Computed values

Within r2SCAN, an In atom (bonded to 5 O and 1 H; to 6 O without the defect; 2.19 Å from the defect) at an O vacancy holding two H (charge +2; as one H on metal and a hydroxyl; the missing O was bonded to 2 In and 2 Zn; nearest metals In at 2.0 Å, In at 2.2 Å, Zn at 2.2 Å, Zn at 2.3 Å and Ga at 3.4 Å) in a-InGaZnO4 at a low density of 5.24 g/cm³ (remark: not checked against measurements; a learned potential made the glass; without the cell's charged background, about 0.2 eV higher per unit of positive charge; with the core hole its sign may differ) is found to have an initial-state In 1s binding energy relative to the average for indium in the defect-free film of -0.20 eV and a defect-induced initial-state shift in the In 1s binding energy of the same atom of 0.38 eV.
An O atom (neighbours Ga at 1.87 Å (which has 3 O), Ga at 2.05 Å (5 O), Zn at 2.11 Å (4 O), Ga at 2.16 Å (5 O); 2.61 Å from the defect) at an O vacancy (charge +1; the missing O was bonded to 2 Ga and 1 Zn; nearest metals Ga at 1.5 Å, Zn at 2.3 Å, Ga at 2.4 Å, Ga at 3.0 Å and Zn at 3.5 Å) in amorphous gallium-zinc oxide (5:1 Ga:Zn) was studied in LAK on r²SCAN geometries (remark: a learned potential made the glass; this form is never the stable one in HSE06), where its Ns↑ − Ns↓ in the atom's PAW sphere equals 0.005 electrons and its p component of the local spin magnetization in the PAW sphere equals 0.062 electrons.